First-principles data

Within r²SCAN+rVV10, HfTeS₂ (P2₁/m) is found to have a near-Fermi-level density of states (DOS, window half-width ≈ 0.2 eV) of 0.037 states/eV per atom.

A neutral aluminum antisite on the copper site (AlCu) in ordered CuIn₀.₅Al₀.₅O₂ (P3̄m1) (32-atom simulation cell) was studied in PBEsol, where its average displacement of first-nearest-neighbor atoms away from the defect site equals -0.070 Å and its maximum change in position of a host atom equals 0.166 Å.

Within PBE, Ti₂PbBaO₆ (R3m) is found to have a maximum zone-centre vibrational frequency of the computational cell of 759.9 cm-1.

Within LDA, In₂ScYN₄ (P2/m) is found to have a B0 of 196 GPa.

Within PBEsol+D3(BJ), PAsO₄ (Pnma) is found to have a hole effective mass (harmonic mean over directions) of 3.290 m0.

The (111) face of Au (Im3̄m) (13.1 Å thin film) was studied in WC, where its near-Fermi-level density of states (DOS, window half-width ≈ 0.2 eV) equals 0.268 states/eV per atom.

The (111) face of Ni (8.1 Å thin film) was studied in PBE, where its specific surface energy equals 1.93 J/m^2. Experimentally, Ni (Fm-3m) has a mean surface energy of 2.28 J/m².

AgLi₃Cl₄ (Pm3̄m) was studied in PBEsol, where its static dielectric constant equals 21.1.

Within PBE+D3(BJ), a sheet of YLaTe₆ (Amm2) (1L) is found to have an E_f of -0.97 eV per atom.

Within PBEsol, the (001) face of η-Sn₄Au (Ccce) (9.8 Å thin film) is found to have a workfunction of 4.38 eV.

NiO₈Cl₂ (R3̄) was studied in rev-vdW-DF2, where its maximum site-projected spin moment equals 1.585 μB.

A (111) film of Co (approx. thickness 8 Å, Pd instead of the outermost Co) was studied in AM05, where its near-Fermi-level density of states (DOS, window half-width ≈ 0.2 eV) equals 0.869 states/eV per atom, its spin polarization P close to the Fermi level equals -50.86 % and its maximum site-projected spin moment equals 1.722 μB.

Within r²SCAN+D3(BJ)-ATM, orthorhombic InS is found to have an E_f of -0.76 eV per atom. As measured, InS (Pnnm) has a formation enthalpy of -133.9 kJ/mol (298 K).

Within PBEsol, the (100) face of Co₂CeSi₂ (I4/mmm) (5.8 Å thin film) is found to have a mean nearest-neighbour distance of 2.365 Å, a geometric slab thickness excluding atomic radii of 4.020 Å and a minimum interatomic distance of 2.163 Å.

Within PBE, the (110) face of ordered Hf₀.₈Zr₀.₂C (C2/m) (6.2 Å thin film) is found to have a workfunction of 3.58 eV.

ordered ReMoS₂.₅Se₁.₅ (Pm) was studied in BLYP, where its near-Fermi-level density of states (DOS, window half-width ≈ 0.4 eV) equals 0.426 states/eV per atom.